| crystal | space group | method | calculated band-gap energy [eV] |
|---|---|---|---|
| LaInO3 | P63/mmc | hybrid DFT (HSE06) | 3.67 |